Calculated properties

O vacancy near the SiO$_2$/Al$_{0.25}$Ga$_{0.75}$N interface, polar faces of Al$_{0.25}$Ga$_{0.75}$N, 2.6 Å into the amorphous SiO2 from interface 1, the metal face, (0001), of Al0.25Ga0.75N against SiO2, at a site bonded to 2 Si / hybrid DFT (HSE06) (remark: one site in one model) / net spin moment (charge state 0): 0.00 μB / shortest distance across the vacancy, Si-Si (charge state 0): 2.37 Å
an O vacancy with added H and F near the interface of amorphous SiO2 on amorphous InGaZnO4, 1.2 Å into the amorphous InGaZnO4 from interface 2 / hybrid DFT (HSE06) (remark: one site in one model) / net spin moment (charge state +2): 0.00 μB
Si vacancy near the interface of SiO$_2$ on the (11$\bar{2}$0) face of 4H-SiC, 6.8 Å into the 4H-SiC from interface 1, at a site bonded to 4 C / hybrid DFT (HSE06) (remark: one site in one model; the defect moves or rebonds away from this site) / net spin moment (charge state +2): 0.00 μB / shortest distance across the vacancy, C-C (charge state +2): 1.51 Å
O interstitial near the amorphous ZrO$_2$/amorphous Al$_2$O$_3$ interface, 0.2 Å into the amorphous Al2O3 from interface 2, bonded to 1 Al + 1 O + 2 Zr at charge 0, bonded to 1 Al + 2 Zr at charge -2 / hybrid DFT (HSE06) (remark: one site in one model) / net spin moment (charge state -1): 1 μB / length of the O atom's shortest bond, to Al (charge state -1): 2.010 Å / intrinsic atomic orbital (IAO) charge of the O atom (charge state -1): -0.58 e / largest Hirshfeld spin of one atom, on O (charge state -1): 0.54 μB
a Ge dangling bond (backed by two Si and one Ge) with added SH near the interface of SiO2 on relaxed Si0.25Ge0.75(001), 1.4 Å into the Si0.25Ge0.75 from interface 1 / hybrid DFT (HSE06) (remark: one site in one model; its depth differs with its charge) / net spin moment (charge state 0): 0.00 μB
O interstitial near the amorphous HfO$_2$/amorphous InGaZnO$_4$ interface, 3.8 Å into the amorphous HfO2 from interface 1, bonded to 3 Hf at charge +2, bonded to 1 Ga + 2 Hf + 1 In at charge -2 / hybrid DFT (HSE06) (remark: one site in one model; the defect moves or rebonds away from this site) / net spin moment (charge state +1): 1 μB / length of the O atom's shortest bond, to Hf (charge state +1): 2.034 Å / intrinsic atomic orbital (IAO) charge of the O atom (charge state +1): -0.78 e / largest Hirshfeld spin of one atom, on O (charge state +1): 0.82 μB
regular Si-Si bond with added H and F near the interface of SiO2 on Si(001) (model 3), 1.6 Å into the Si from interface 1 / hybrid DFT (HSE06) (remark: one site in one model; its depth differs with its charge) / net spin moment (charge state 0): 0.00 μB
interstitial H near the interface of Al2O3 on Si(001), 0.8 Å into the Si from interface 1, the upper (001) face of Si against Al2O3, bonded to 1 O at charge +1, bonded to 1 Si at charge -1 / hybrid DFT (HSE06) (remark: one site in one model; its depth differs with its charge) / net spin moment (charge state +1): 0.00 μB / length of the H atom's shortest bond, to O (charge state +1): 0.975 Å / intrinsic atomic orbital (IAO) charge of the H atom (charge state +1): 0.39 e
WS$_2$ (2H, freestanding monolayer, 2% biaxial compression) with Mo in place of one W atom / hybrid DFT (HSE06) (remark: such sites, shapes and spins missed their lab check) / net spin moment (charge 0): 0.0 μB / distance from the Mo atom to its nearest neighbour, S (charge 0): 2.38 Å / Bader charge of the Mo atom (charge 0): 1.25 e / net spin moment (charge -1): 1 μB / distance from the Mo atom to its nearest neighbour, S (charge -1): 2.37 Å / Bader charge of the Mo atom (charge -1): 1.23 e
O vacancy near the interface of HfO2/SiO2 on Si(001) (model 2), 1.6 Å into the amorphous SiO2 from interface 3, the second interface of SiO2 with HfO2, at a site bonded to 1 Hf + 2 Si / hybrid DFT (HSE06) (remark: one site in one model) / net spin moment (charge state 0): 0.00 μB / shortest distance across the vacancy, Si-Si (charge state 0): 2.37 Å
single H atom, free-standing graphene, 21.8° tilt grain boundary of 5- and 7-rings, at the transition state for passing through / rev-vdW-DF2 on r2SCAN+rVV10 geometries (remark: bonds of the sheet break open) / net spin moment: 1 μB
(V_N + H) near the interface of polar-oriented GaN with overlying Si$_3$N$_4$, 6.0 Å into the GaN from interface 2, the N face, (000-1), of GaN against Si3N4 / hybrid DFT (HSE06) (remark: one site in one model) / net spin moment (charge state -1): 1 μB / length of the H atom's shortest bond, to Ga (charge state -1): 1.661 Å / intrinsic atomic orbital (IAO) charge of the H atom (charge state -1): -0.15 e / largest Hirshfeld spin of one atom, on Ga (charge state -1): 0.20 μB
Ga dangling bond with three N back-bonds and added NH$_2$ near the SiO$_2$ interface on the polar faces of GaN, 0.6 Å into the GaN from interface 1, the Ga face, (0001), of GaN against SiO2 / hybrid DFT (HSE06) (remark: one site in one model; the passivant also bonds to other atoms; its depth differs with its charge) / net spin moment (charge state +1): 1 μB / largest Hirshfeld spin of one atom, on N (charge state +1): 0.71 μB
single H atom interacting with a perfect free-standing monolayer of 1H-MoS$_2$, where it lands / HSE06-D3(BJ) on r2SCAN+rVV10 geometries / net spin moment: 1 μB / calculated gap between the filled and empty levels at Γ (in a periodic sheet of 81 atoms): 1.48 eV
interstitial O near the orthorhombic Hf$_{0.5}$Zr$_{0.5}$O$_2$(100)/amorphous SiO$_2$ interface, 1.0 Å into the amorphous SiO2 from interface 2, bonded to 1 O at charge +2, bonded to 1 Hf + 1 Si at charge -2 / hybrid DFT (HSE06) (remark: one site in one model; the defect moves or rebonds away from this site; its depth differs with its charge) / net spin moment (charge state -2): 0.00 μB / length of the O atom's shortest bond, to Si (charge state -2): 1.566 Å / intrinsic atomic orbital (IAO) charge of the O atom (charge state -2): -0.87 e
an extra Ir atom in silicon-rich hydrogenated amorphous silicon nitride (SiN:H) with 13% H, charge 0, mean over cells / DFT (r2SCAN) (remark: the glass is a bond-switching model) / net spin moment (at the transition state of migration): 1 μB / distance from Ir to its nearest atom (at the transition state of migration): 1.62 Å / strain energy of the glass (at the transition state of migration): 5.16 eV